DFT results

Compound  System  Method  Remark  C_Q(¹⁷O) [MHz]  Electric field gradient asymmetry parameter
a-InGaZnO4 at a low density of 5.53 g/cm³  O atom (bonded to 3 In and 1 Zn; to 4 In without the defect; 3.00 Å from the defect) at an O vacancy (charge +2; the missing O was bonded to 2 In and 2 Zn; nearest metals In at 2.0 Å, Zn at 2.5 Å, In at 2.6 Å, Zn at 3.1 Å and Zn at 3.3 Å)  DFT-r2SCAN  such values missed their lab check; a learned potential made the glass; includes a lasting rearrangement of the glass  3.60  0.45